Simulation summary

We ran r2SCAN molecular dynamics on the recoil ejection of AlF2 from the surface of rearranged form of amorphous Al2O3 with F, then modified (O replaced by 2 F: 0.9 per nm²) (kick along the outward normal to the group AlF2 as a whole, which has 2 Al-O bonds to the surface and whose Al lies 1.32 Å below the highest atom, 1.11 nm² cell at 0 K) (remark: not checked against measurements; a learned potential made the glass) and found that its outward kinetic energy left to the AlF2 once it has escaped (estimated after a recoil of 15.64 eV) is 0.13 eV and its outward kinetic energy left to the AlF2 once it has escaped (estimated after a recoil of 17.38 eV) is 3.43 eV.